First-principles data

formula, space group, functional, remark, formation energy [eV per atom]
PrAlH6, "R-3m, No. 166", GGA-PBEsol, -, -0.35
TiNiGe, "P-6m2, No. 187", DFT-LDA, -, -0.68
ordered In0.8Ga0.2Sb, "R-3m, No. 166", r²SCAN, -, -0.02
Ta2AgCo3Ni2, Cmmm, AM05, doubtful: it includes the strain energy of another functional's geometry, -0.14